compound & space group & case & functional & minimum Pb–Pb separation [Å] \\
\hline
Sr3In6PbAs5 & P-62m & middle pair & r²SCAN & 4.971 \\